First-principles data

## Ti/α-Al2O3(0001) (single adatom, clean surface)
r2SCAN+rVV10 results
shortest distance to an O atom at the most stable adsorption site: 2.09 angstrom
adatom height at the lowest-energy site, relative to the outermost atom of the clean surface: 1.34 angstrom
Bader partial charge at the energetically preferred site: 1.14 e
Hirshfeld spin moment (absolute value) of the adsorbed atom at its global-minimum adsorption site: 1.77 μ_B